{"compound": "Pt2Sc2O7", "space_group": "Fd-3m", "method": "r²SCAN", "bulk modulus K [GPa]": 226}